Cu on Zn's site in zinc-blende ZnSe (F-43m) (in the growth that favours it most) was studied in r2SCAN with HSE06 band edges (remark: further charges may be stable), where its formation energy with Fermi level in mid gap equals 0.16 eV.

Within r2SCAN with HSE06 band edges, a Dy(Hg) center in monoclinic HgCdO₂ (C2/m, No. 12) (chemical potentials set by the host's decomposition products) (remark: The perfect crystal gains by a distortion that a defect or a carrier set off in the larger supercell, so it is probably unstable at 0 K, and these numbers are for the undistorted form) is found to have a formation energy with Fermi level in mid gap of 2.55 eV.

Within r2SCAN with HSE06 band edges, a Si(N) center in orthorhombic Ba₅Si₂N₆ (P2₁2₁2₁, No. 19) (lattice site 4a (0.14 0.56 0.56), host decomposition products as atomic reservoirs) (remark: further charges may be stable) is found to have a formation energy with Fermi level in mid gap of 5.96 eV.

Within r2SCAN+rVV10 with HSE06 band edges, a F(Te) center in trigonal MgCdTe₂ (P3m1, No. 156) (growth environment in which the defect forms most readily, lattice site 1b (1/3, 2/3, 0.12)) is found to have a formation energy with Fermi level in mid gap of 1.80 eV.

Within r2SCAN with HSE06 band edges, a Hᵢ center in tetragonal Mg₆CdZnO₈ (P4/mmm, No. 123) (at the chemical potential limit most favorable to the defect) is found to have a formation energy with Fermi level in mid gap of 2.10 eV.

A V(Al) center in titanite-type CaAlSiO₄F (at the chemical potential limit most favorable to the defect) was studied in r2SCAN with HSE06 band edges (remark: further charges may be stable), where its formation energy with Fermi level in mid gap equals 2.14 eV.

Within r2SCAN with HSE06 band edges, a V(Ca) center in triclinic CaSi₂O₅ (P-1, No. 2) (2i site, fractional coordinates 0.32, 0.96, 0.32, growth regime where this defect forms most readily) (remark: further charges may be stable) is found to have a formation energy with Fermi level in mid gap of 0.25 eV.

A Cuᵢ center in hexagonal SrCuAs (P6₃/mmc, No. 194) (at the chemical potential limit most favorable to the defect) was studied in r2SCAN with HSE06 band edges, where its formation energy with Fermi level in mid gap equals 2.57 eV.